First-principles data

1. MgZnO<sub>2</sub> (Cm, No. 8), under uniaxial strain of +2.4% in the [010] direction, other dimensions fixed: r2SCAN mean distance to the nearest neighbour 1.980 Å, shortest distance from Zn to its first shell of neighbours 1.988 Å, longest distance from Zn to its first shell of neighbours 2.006 Å
2. CoZn<sub>2</sub>Te<sub>3</sub> (Imm2, No. 44), lattice fixed to that of MnZn<sub>2</sub>Te<sub>3</sub>: PBE mean distance to the nearest neighbour 2.662 Å, mean distance from the Co site to its 4 nearest neighbours 2.635 Å
3. ZrTi<sub>2</sub>O (Cmmm, No. 65), +3.6% shear, axes [001] and [100]: PBE mean distance to the nearest neighbour 2.235 Å, shortest distance from Ti to its first shell of neighbours 2.078 Å, longest distance from Ti to its first shell of neighbours 2.105 Å
4. NbMoTe4, sheet, +0.5% biaxial strain in its plane: PBE mean distance to the nearest neighbour 2.784 Å, height between the outermost atoms 4.252 Å, shortest distance from Mo to its first shell of neighbours 2.729 Å, longest distance from Mo to its first shell of neighbours 2.947 Å